Simulation summary

compound  symmetry  system  theory  result
Pb2ZrTiO6 (lead zirconate titanate 50/50)  Pmm2, no. 25  -  DFT-PBEsol  lattice parameter a 4.012 angstrom; b 7.940 angstrom; c-axis lattice parameter 4.264 angstrom; density 7.940 g/cm^3; avg. NN distance r_NN 2.036 angstrom
InGaSe2  -  atomically thin sheet  DFT-PBEsol  lattice parameter a 3.862 angstrom; avg. NN distance r_NN 2.554 angstrom; separation of the outermost nuclei along the surface normal 5.095 angstrom; shortest In–neighbor distance in the first coordination shell 2.602 angstrom; longest In bond length in the first coordination shell 2.608 angstrom